H-transfer step from adsorbed CH$_{3}$CH(CH)NC(CH$_{3}$)N to the Co(0001) surface, CH$_{3}$CH(CH)NC(CH$_{3}$)N* → CH$_{3}$CH(C)NC(CH$_{3}$)N* + H*
functional: rev-vdW-DF2
remark: this method missed its lab check
intrinsic activation energy of the surface step, from the adsorbed reactant: 0.53 eV